Calculated properties

We ran r²SCAN on the 197Au Mössbauer parameters of AuSb [P63/mmc] and found that its electric quadrupole splitting at the gold nucleus is -0.60 mm/s, its Vzz at the Au nucleus is -5.67 ×10²¹ V/m² and its Au quadrupolar asymmetry parameter ηQ is 0.00.

We ran r²SCAN+rVV10 on the 197Au Mössbauer parameters of Y3AuTe2 [Fddd] and found that its electric quadrupole splitting at the gold nucleus is -0.63 mm/s, its Vzz at the Au nucleus is -5.71 ×10²¹ V/m² and its Au quadrupolar asymmetry parameter ηQ is 0.46.